DFT results

We ran r²SCAN with HSE06 band edges on the Ge_P defect in LaSi2P6 (Cmc2_1, No. 36) (4a position (0, 0.08, 0.72), optimal growth conditions for forming this defect) and found that its formation energy with the Fermi level at midgap is 0.22 eV.
We ran HSE06 hybrid DFT on a (10-11) slab of Cu3TaTe3Se (R3m, No. 160) (top layer half a layer of Cu, then Te, from the bulk band edges) and found that its ionisation energy is 4.73 eV.
We ran r²SCAN+rVV10 on InAsSe3 (Cmc2_1, No. 36) and found that its monolayer EA is 4.48 eV, its out-of-plane distance between a layer's outermost nuclei is 6.64 Å, its d_interlayer (bulk) is 9.71 Å and its nearest atom-pair distance across the interlayer gap is 3.70 Å.
When the (10-11) surface of Sc4Ir3Zn (R-3m) (ending in Sc over Ir, Sc, Ir, Sc and Ir and, on the other side, ending in Zn over Sc) is calculated with r2SCAN meta-GGA, the averaged surface energy E_surf is 1.75 J m-2 and the isotropic part of the mean tensile surface stress is 1.3 N/m.
We ran r²SCAN with HSE06 band edges on the H_i defect in TiSnO4 (I4_1md, No. 109) (remark: further charges may be stable) and found that its (+1/0) CTL above the VBM is 3.18 eV and its (+1/0) CTL below the CBM is 0.26 eV.
We ran HSE06 hybrid DFT on the F_Se defect in MgHgZn2Se4 (I-42m, No. 121) and found that its (+1/−1) CTL above the VBM is 1.63 eV and its (+1/−1) CTL below the CBM is 0.34 eV.
We ran r2SCAN meta-GGA on Cu3GaAl2Se6 (C2, No. 5) and found that its energy above hull (E_hull) is 1 meV atom⁻¹, its atomisation energy per atom is 3.77 eV/atom and its crystallographic density Dx is 5.03 g/cm³.
We ran r²SCAN+rVV10 on a (20-1) slab of InSb2S4F (C2/m, No. 12) (top layer S, then Sb, from the bulk band edges) and found that its ionisation energy is 5.43 eV.
When a (11-20) slab of Rb2LiGaF6 (R-3m, No. 166) (top layer 2 F, then Rb2LiGaF2, from the bulk band edges) is calculated with r2SCAN meta-GGA, the ionisation energy is 8.86 eV.
When Al on Si's site next to P on Si's site in HfSiO4 (I41/amd) is calculated with HSE06 hybrid DFT, the total magnetic moment in charge state +1 is 1 μB and the total magnetic moment in charge state 0 is 0 μB.
When the (-121) surface of Li4TeO5 (P-1) (ending in 0.5 O (out of Li4TeO5) over Li4TeO4.5 (out of Li4TeO5) and Li4TeO5) is calculated with r2SCAN meta-GGA, the occupied surface-state energy relative to the VBM is 1.15 eV, the depth of empty surface states below the conduction band minimum is 0.24 eV and the isotropic surface stress f (tensile positive) is 1.1 N/m.
We ran HSE06 hybrid DFT on interstitial O in rock-salt BaO (Fm-3m) (remark: further charges may be stable) and found that its (0/−2) CTL above the VBM is 2.25 eV and its (0/−2) CTL below the CBM is 1.08 eV.
We ran r²SCAN with HSE06 band edges on the Va_As defect in Ca2BiO2(AsO4) (Cmc2_1, No. 36) (defect formation energy minimized over growth conditions) (remark: further charges may be stable) and found that its defect formation energy ΔHD,q (q = +2, EF = EV) is 2.54 eV, its defect formation energy ΔHD,q (q = +1, EF = EV) is 3.30 eV, its defect formation energy ΔHD,q (q = 0, EF = EV) is 4.70 eV, its defect formation energy ΔHD,q (q = -1, EF = EV) is 6.67 eV, its defect formation energy ΔHD,q (q = -2, EF = EV) is 8.48 eV and its defect formation energy ΔHD,q (q = -3, EF = EV) is 10.64 eV.
When Li on Ga's site next to Si on Ga's site in wurtzite GaN (P63mc) is calculated with HSE06 hybrid DFT, the total magnetic moment in charge state +1 is 2 μB, the total magnetic moment in charge state 0 is 1 μB and the total magnetic moment in charge state -1 is 0 μB.
When the (100) surface of BaZn(CN2)2 (Pbca) (ending in Zn over N) is calculated with r2SCAN meta-GGA, the γ_surf is 0.45 J m-2.
When a (011) slab of La2NCl3 (Ibam, No. 72) (top layer La, then Cl, from the bulk band edges) is calculated with r2SCAN meta-GGA, the conduction band minimum below the vacuum level is 1.19 eV.